Simulation summary

Compound; Space group; System; Method; Result
In7AlAs8; #25; +4.5% biaxial strain in the (001) plane; DFT-r2SCAN; "largest As–ligand distance in the first coordination shell 2.702 Å; (001) out-of-plane strain -4.983 %"
In3Al2As5; #8; +1.5% biaxial strain in the (100) plane; DFT-PBE; "largest As–ligand distance in the first coordination shell 2.714 Å; (100) out-of-plane strain -0.982 %"
TaNbAs2; Imm2; +2.4% biaxial strain in the (100) plane; DFT-r2SCAN; "largest As–ligand distance in the first coordination shell 2.654 Å; (100) out-of-plane strain -2.013 %"
CuGaAsCl; I212121; at 4 GPa; DFT-PBE; "largest As–ligand distance in the first coordination shell 2.367 Å; relative change in volume ΔV/V_0 -8.758 %"
OsRuAs4; #10; +1.5% uniaxial strain along [001]; DFT-PBE; "largest As–ligand distance in the first coordination shell 2.532 Å; ⟨ε_⊥⟩ -0.257 %"
GaAl5As6; #25; -1% uniaxial strain along [010]; DFT-PBEsol; "largest As–ligand distance in the first coordination shell 2.458 Å; ⟨ε_⊥⟩ 0.253 %"
B6N5As; Cm; at 4 GPa; DFT-r2SCAN; "largest As–ligand distance in the first coordination shell 1.902 Å; relative change in volume ΔV/V_0 -1.336 %"
mawbyite (H2PbFe2As2O10); -; -1% biaxial strain in the (100) plane; DFT-PBE; "largest As–ligand distance in the first coordination shell 1.771 Å; (100) out-of-plane strain 0.710 %"